Task: estimate the DFT-r2SCAN result for tetragonal LaPPt3 [No. 99].
Answer: resistivity from phonons at 300 K (in the basal plane) 50.66 μΩ cm, resistivity from phonons at 300 K (along c) 37.97 μΩ cm, electron-phonon coupling constant λ 0.598 and electrons' mean free path at 300 K 4.049 nm

Q: What does DFT-r2SCAN give for trigonal AlMg2Y3 [No. 164]?
A: The resistivity from phonons at 300 K (in the basal plane) is 40.13 μΩ cm, the resistivity from phonons at 300 K (along c) is 40.46 μΩ cm, the electron-phonon coupling constant λ is 0.312 and the electrons' mean free path at 300 K is 4.628 nm.

Q: What does DFT-r2SCAN give for Mg2Pt4Zn2B [I4/mmm]?
A: The resistivity from phonons at 300 K (in the basal plane) is 22.68 μΩ cm, the resistivity from phonons at 300 K (along c) is 14.60 μΩ cm, the electron-phonon coupling constant λ is 0.498 and the electrons' mean free path at 300 K is 9.858 nm.

Task: estimate the DFT-PBEsol result for BaSrCu2Ga2 [P-3m1] (on the lattice of BaSrPd2Ga2).
Answer: resistivity from phonons at 300 K (in the basal plane) 32.23 μΩ cm, resistivity from phonons at 300 K (along c) 71.98 μΩ cm, electron-phonon coupling constant λ 0.640 and electrons' mean free path at 300 K 3.916 nm

Q: What does DFT-r2SCAN give for Zr3In2Ga [P4/mmm]?
A: The resistivity from phonons at 300 K (in the basal plane) is 13.84 μΩ cm, the resistivity from phonons at 300 K (along c) is 56.49 μΩ cm, the electron-phonon coupling constant λ is 0.340 and the electrons' mean free path at 300 K is 7.710 nm.

Task: estimate the DFT-PBEsol result for hexagonal NiPW [No. 189].
Answer: resistivity from phonons at 300 K (in the basal plane) 84.20 μΩ cm, resistivity from phonons at 300 K (along c) 89.74 μΩ cm, electron-phonon coupling constant λ 0.780 and electrons' mean free path at 300 K 2.650 nm

Q: What does DFT-PBEsol give for Au [Fm-3m] (+1.5% uniaxial strain along [111])?
A: The resistivity from phonons at 300 K (in the basal plane) is 2.384 μΩ cm, the resistivity from phonons at 300 K (along c) is 2.550 μΩ cm, the electron-phonon coupling constant λ is 0.170 and the electrons' mean free path at 300 K is 35.80 nm.
Experimentally, unstrained Au (Fm-3m) has a resistivity of 2.19 μΩ cm (annealed) and an electron–phonon coupling constant of 0.13 (femtosecond pump-probe reflectivity). Experimentally, unstrained Au (fcc, Fm-3m) has a resistivity of 2.4 μΩ cm (293 K).

Task: estimate the DFT-r2SCAN result for RuPdNi2Si2 [P4mm].
Answer: resistivity from phonons at 300 K (in the basal plane) 55.40 μΩ cm, resistivity from phonons at 300 K (along c) 33.92 μΩ cm, electron-phonon coupling constant λ 0.178 and electrons' mean free path at 300 K 6.661 nm

Q: What does DFT-r2SCAN give for rhombohedral CMgTa2 [No. 160]?
A: The resistivity from phonons at 300 K (in the basal plane) is 39.89 μΩ cm, the resistivity from phonons at 300 K (along c) is 34.07 μΩ cm, the electron-phonon coupling constant λ is 0.238 and the electrons' mean free path at 300 K is 8.298 nm.

Task: estimate the DFT-r2SCAN result for rhombohedral Al3Sr2Zn [No. 166].
Answer: resistivity from phonons at 300 K (in the basal plane) 20.01 μΩ cm, resistivity from phonons at 300 K (along c) 25.94 μΩ cm, electron-phonon coupling constant λ 0.552 and electrons' mean free path at 300 K 5.929 nm

Task: estimate the DFT-PBEsol result for dhcp Cu.
Answer: resistivity from phonons at 300 K (in the basal plane) 1.987 μΩ cm, resistivity from phonons at 300 K (along c) 1.885 μΩ cm, electron-phonon coupling constant λ 0.134 and electrons' mean free path at 300 K 36.53 nm
As measured, Cu (Fm-3m) has a resistivity of 1.75 μΩ cm (cold-worked) and an electron–phonon coupling constant of 0.08 (femtosecond pump-probe reflectivity). As measured, Cu (fcc, Fm-3m) has a resistivity of 1.7 μΩ cm (bulk).

Q: What does DFT-r2SCAN give for V3Mo2 [R-3m]?
A: The resistivity from phonons at 300 K (in the basal plane) is 14.13 μΩ cm, the resistivity from phonons at 300 K (along c) is 13.11 μΩ cm, the electron-phonon coupling constant λ is 0.405 and the electrons' mean free path at 300 K is 6.497 nm.